At the transition-state theory on optB88-vdW//r2SCAN+rVV10 (no better than guessing on published processes) level, the initial uptake of Mo(C6H6)2 after the inhibitor acetic acid (100 Pa; a layer with a one-molecule gap in each cell wherever it stays) on clean TiN(100) vs. a-Al2O3 with 7.2 OH/nm² (precursor at 10 Pa) (remark: r2SCAN+rVV10 missed its lab check on sticking probabilities; first steps on ideal surfaces, not a film's selectivity; one patch of a glass that a learned potential made; the slab has a lower form; this approach missed its lab check on selectivity; uptake on Al2O3 is rough; uptake on TiN(100) is rough) shows a log10 of the uptake rate ratio, TiN(100) versus Al2O3, 250 °C of -7.5 and a log10 of the uptake rate ratio, TiN(100) versus Al2O3, 350 °C of -6.3.